{"compound": "GaN", "system": "Fe_i defect, charge +3, spin 5/2, about C3v symmetry, nucleus: Ga with 4 N at 1.93 to 2.05 Å, 3.99 Å from the atom with the most spin, mean of 3 alike", "method": "hybrid DFT (HSE06)", "⁶⁹Ga nuclear quadrupole coupling eQV_zz/h [MHz]": 34.1, "quadrupolar asymmetry parameter ηQ": 0.11, "∫(ρ↑ − ρ↓) dV over the atom's Voronoi cell [electrons]": 0.016, "s-orbital spin population in the atom's PAW sphere [electrons]": 0.003, "p-projected spin magnetization within the atom's PAW sphere [electrons]": 0.010, "Nd↑ − Nd↓ in the atom's PAW sphere [electrons]": 0.004}